Task: estimate the PET-OMat-S (machine-learned potential) result for the (10-10) surface of TaW6 (space group R-3) (3.4 Å film).
Answer: surface energy σ 3.29 J m-2